Q: What does r2SCAN give for As2 Ni2 Sm1 in P4/nmm, tetragonal?
A: The Bader volume averaged over Sm sites is 17.6 Å^3, the Bader volume averaged over Ni sites is 13.0 Å^3 and the Bader volume averaged over As sites is 18.7 Å^3.

Q: What does r2SCAN give for Pd1 Pt2 Sc4 in R-3m, rhombohedral?
A: The Bader volume averaged over Sc sites is 11.5 Å^3, the Bader volume averaged over Pd sites is 22.4 Å^3 and the Bader volume averaged over Pt sites is 34.2 Å^3.

Q: What does r2SCAN give for SrSc4S6 in Cmcm?
A: The Bader volume averaged over Sr sites is 17.7 Å^3, the Bader volume averaged over Sc sites is 10.6 Å^3 and the Bader volume averaged over S sites is 27.1 Å^3.

Q: What does r2SCAN give for Ge2 Na1 Pd3 in Imma, orthorhombic?
A: The Bader volume averaged over Na sites is 9.8 Å^3, the Bader volume averaged over Pd sites is 21.1 Å^3 and the Bader volume averaged over Ge sites is 16.4 Å^3.

Task: estimate the r2SCAN result for Cr1 Na2 Se6 V2 in C2/m, monoclinic.
Answer: Bader volume averaged over Na sites 9.7 Å^3, Bader volume averaged over Cr sites 10.5 Å^3, Bader volume averaged over V sites 10.4 Å^3 and Bader volume averaged over Se sites 31.7 Å^3

Q: What does r2SCAN give for Sr2Pt in P-62m?
A: The Bader volume averaged over Sr sites is 22.5 Å^3 and the Bader volume averaged over Pt sites is 47.7 Å^3.

Task: estimate the r2SCAN+rVV10 result for C4H10Cl4NbS2 in P21.
Answer: Bader volume averaged over Nb sites 12.5 Å^3, Bader volume averaged over C sites 9.7 Å^3, Bader volume averaged over H sites 6.1 Å^3, Bader volume averaged over S sites 21.8 Å^3 and Bader volume averaged over Cl sites 31.8 Å^3

Task: estimate the r2SCAN+rVV10 result for Ag1 Cl5 Rb2 Sr1 in Cmc2_1, orthorhombic.
Answer: Bader volume averaged over Rb sites 27.0 Å^3, Bader volume averaged over Ag sites 23.1 Å^3, Bader volume averaged over Sr sites 18.8 Å^3 and Bader volume averaged over Cl sites 33.5 Å^3

Task: estimate the r2SCAN result for Al2 Fe2 Ir1 Mn2 Ni1 in P-4m2, tetragonal.
Answer: Bader volume averaged over Mn sites 10.7 Å^3, Bader volume averaged over Fe sites 13.8 Å^3, Bader volume averaged over Ni sites 15.8 Å^3, Bader volume averaged over Ir sites 23.8 Å^3 and Bader volume averaged over Al sites 5.9 Å^3

Task: estimate the r2SCAN result for Ag2 Se2 Sr1 in R-3m, rhombohedral.
Answer: Bader volume averaged over Ag sites 20.4 Å^3, Bader volume averaged over Sr sites 18.8 Å^3 and Bader volume averaged over Se sites 30.3 Å^3

Task: estimate the r2SCAN result for Rh3In2S2 shandite.
Answer: Bader volume averaged over Rh sites 16.9 Å^3, Bader volume averaged over In sites 17.6 Å^3 and Bader volume averaged over S sites 19.4 Å^3

Q: What does r2SCAN+U+rVV10 give for TlBaMnCl5 in C2/c?
A: The Bader volume averaged over Tl sites is 34.5 Å^3, the Bader volume averaged over Ba sites is 27.8 Å^3, the Bader volume averaged over Mn sites is 14.3 Å^3 and the Bader volume averaged over Cl sites is 36.9 Å^3.

Task: estimate the r2SCAN+U+rVV10 result for TlTiSnCl6 in C2/c.
Answer: Bader volume averaged over Tl sites 32.9 Å^3, Bader volume averaged over Ti sites 9.7 Å^3, Bader volume averaged over Sn sites 24.1 Å^3 and Bader volume averaged over Cl sites 31.5 Å^3

Task: estimate the r2SCAN result for Rh3 Si2 Y1 in P6/mmm, hexagonal.
Answer: Bader volume averaged over Y sites 15.1 Å^3, Bader volume averaged over Rh sites 18.9 Å^3 and Bader volume averaged over Si sites 11.7 Å^3

Task: estimate the r2SCAN result for polar lithium osmate.
Answer: Bader volume averaged over Li sites 2.9 Å^3, Bader volume averaged over Os sites 10.6 Å^3 and Bader volume averaged over O sites 11.8 Å^3

Task: estimate the r2SCAN result for Pd5 Sc2 Si3 in Cmc2_1, orthorhombic.
Answer: Bader volume averaged over Sc sites 10.7 Å^3, Bader volume averaged over Pd sites 18.7 Å^3 and Bader volume averaged over Si sites 13.7 Å^3